First-principles data

According to transition-state theory on optB88-vdW//r2SCAN+rVV10, the reaction RuO4 → RuO3* + O* at a full inhibitor layer of (dimethylamino)dimethyl(octyl)silane (bound by SiMe2(nOct)(NMe2) → SiC12H28N* + ½ H2; 1.1 per nm²) on bare TiN(100) surface (1.78 nm² cell, gas at 10 Pa) (remark: not checked against measurements; from a constrained structure, not a true saddle; other bonds change too; with estimated vibrations) has a log10(net TOF / s⁻¹) at 150 °C, without competing reactions of 4.3, a log10(net TOF / s⁻¹) at 250 °C, without competing reactions of 4.3 and a log10(net TOF / s⁻¹) at 350 °C, without competing reactions of 4.2.
According to rev-vdW-DF2//r2SCAN+rVV10, the reaction O-H* + AlMe2(OiPr) → O-AlMe2* + iPrOH (AlMe2(OiPr) = isopropoxodimethylaluminium) at a full inhibitor layer of (dimethylamino)trimethylsilane (bound by SiMe3(NMe2) + H* → SiC3H9* + C2H7N; 2.7 per nm²) on amorphous Al2O3 film surface with an areal OH density of 7.2/nm² (1.11 nm² cell) (remark: not checked against measurements; one patch of a glass that a learned potential made; the slab has a lower form; the top may be a constrained point on the way into the layer) has a transition-state energy referenced to the reactants at infinite separation of 0.00 eV and a surface reaction barrier starting from the adsorbed state of 1.03 eV.
At the optB88-vdW//r2SCAN+rVV10 level, bis(2,4-dimethylpentadienyl)ruthenium adsorbed on a full inhibitor layer of aniline (bound by aniline → C6H6N* + ½ H2; 5.4 per nm²), less one molecule per cell, on clean copper (111) surface (1.48 nm² cell) (remark: not checked against measurements) shows an adsorption energy for molecular (undissociated) adsorption, negative if favourable of -0.76 eV.
At the transition-state theory on r2SCAN+rVV10 level, the reaction O-H* + GaCl3 → O-GaCl2* + HCl at a full inhibitor layer of aniline (bound by aniline + OH* → C6H6N* + H2O; 4.2 per nm²) on amorphous HfO2 film surface with an areal OH density of 6.7/nm² (1.19 nm² cell, gas at 10 Pa) (remark: not checked against measurements; one patch of a glass that a learned potential made; with estimated vibrations) shows a log10 of the pre-exponential factor for the reaction from the adsorbed state in s⁻¹ at 250 °C of 13.1 and a log10 of the first-order rate constant for reaction of the adsorbed species, in s⁻¹, at 250 °C of -2.1.
At the transition-state theory on optB88-vdW//r2SCAN+rVV10 level, the reaction O-H* + MoO2Cl2 → O-MoO2Cl* + HCl at a full inhibitor layer of butylphosphonic acid (bound by BuPO3H2 → PC4H10O3* + H*; 2.8 per nm²) on Co native oxide surface model: wurtzite CoO(0001), 5.7 OH/nm², all bridging (1.40 nm² cell, gas at 10 Pa) (remark: not checked against measurements; an unconfirmed saddle; its electronic state is in doubt; this method nearly closes the oxide's gap; with estimated vibrations) shows a k_B T² d ln k/dT for the reaction from the adsorbed state at 400 °C of 0.82 eV, a log10 of the first-order rate constant for reaction of the adsorbed species, in s⁻¹, at 400 °C of 7.1 and a log10 of the reactive sticking probability at 400 °C of -2.6.
According to r2SCAN+rVV10, dimethylbis(methylcyclopentadienyl)hafnium adsorbed on a full inhibitor layer of aniline (bound by aniline → C6H6N* + ½ H2; 2.7 per nm²), less one molecule per cell, on clean tungsten (110) surface (1.48 nm² cell) (remark: not checked against measurements) has an adsorption energy for molecular (undissociated) adsorption, negative if favourable of -1.19 eV.
At the transition-state theory on optB88-vdW//r2SCAN+rVV10 level, the reaction N-H* + Mo(PhEt)2 → N-Mo(PhEt)(PhEt·H)* (Mo(PhEt)2 = bis(ethylbenzene)molybdenum) on amorphous Si3N4 functionalized with fluorine at 4.3 atoms/nm² and NH at 4.3 groups/nm² (1.16 nm² cell, gas at 10 Pa) (remark: r2SCAN+rVV10 missed its lab check on sticking probabilities; a lower path may exist; a structure isn't fully relaxed; crowded by its periodic images; its edge-sharing tetrahedra may be unusually reactive; one patch of a glass that a learned potential made; the product can fall back, so it assumes a further step that takes 1 s; the slab has a lower form; with estimated vibrations) shows a log10(net TOF / s⁻¹) at 150 °C, without competing reactions of -15.6, a log10(net TOF / s⁻¹) at 250 °C, without competing reactions of -15.6, a log10(net TOF / s⁻¹) at 350 °C, without competing reactions of -15.7 and a log10(net TOF / s⁻¹) at 450 °C, without competing reactions of -15.7.
According to transition-state theory on optB88-vdW//r2SCAN+rVV10, the reaction Ru(EtCp)2 → C14H17Ru* + H* (by C-H scission; Ru(EtCp)2 = bis(ethylcyclopentadienyl)ruthenium) at a full inhibitor layer of octylphosphonic acid (bound by OctPO3H2 → PC8H18O3* + ½ H2; 5.7 per nm²), less one molecule per cell, on clean ruthenium (0001) surface (1.57 nm² cell, gas at 10 Pa) (remark: not checked against measurements; from a constrained structure, not a true saddle; the final products' energy is unknown; the reference layer relaxed to a lower form; with estimated vibrations) has a log10(net TOF / s⁻¹) at 150 °C, without competing reactions of -33.0, a log10(net TOF / s⁻¹) at 250 °C, without competing reactions of -27.0 and a log10(net TOF / s⁻¹) at 350 °C, without competing reactions of -22.9.
According to transition-state theory on optB88-vdW//r2SCAN+rVV10, the reaction MoCl5 → MoCl4* + Cl* on Mo(110)-(2×1)-O (0.5 ML, threefold hollow sites) (1.12 nm² cell, gas at 10 Pa) (remark: r2SCAN+rVV10 missed its lab check on sticking probabilities; a higher saddle may lie on the way; an upper limit; no saddle was found) has a log10 of the reactive sticking probability at 250 °C of 0.0.
According to transition-state theory on rev-vdW-DF2//r2SCAN+rVV10, the reaction O-H* + Ru(EtCp)2 → O-Ru(EtCp)* + EtCpH (Ru(EtCp)2 = bis(ethylcyclopentadienyl)ruthenium) at a full inhibitor layer of 1,3-dimethylimidazol-2-ylidene (bound by IMe + H* → C5H9N2*; 0.7 per nm²) on amorphous SiO2 film surface with an areal OH density of 4.1/nm² (1.45 nm² cell, gas at 10 Pa) (remark: not checked against measurements; one patch of a glass that a learned potential made; the slab has a lower form; with estimated vibrations) has a log10 of the first-order rate constant for desorption of the gaseous product in s⁻¹ at 250 °C of 4.7.
According to transition-state theory on r2SCAN+rVV10, the reaction Mo(C6H6)2 → Mo(C6H6)* + C6H6* on distorted cubic TaN(100), bare (1.54 nm² cell, gas at 10 Pa) (remark: this method missed its lab check on sticking probabilities; a lower, reacted state exists; from a constrained structure, not a true saddle; the ideal slab's distortion is peculiar to this cell; with estimated vibrations) has a log10 of the rate constant of the reverse reaction in s⁻¹ at 250 °C of -15.2.
At the r2SCAN+rVV10 level, the reaction Ru(C5H5)(CO)2* + H2 → RuH(CO)2* + CpH on amorphous Ta2O5 (4.7 OH/nm²) after O-H* + RuCpEt(CO)2 → O-Ru(C5H5)(CO)2* + C2H6 (1.27 nm² cell) (remark: not checked against measurements; one patch of a glass that a learned potential made; other bonds change too; the gaseous product is hardly bound there; the slab has a lower form) shows a reaction energy from the separated reactants to the adsorbed products of 1.13 eV.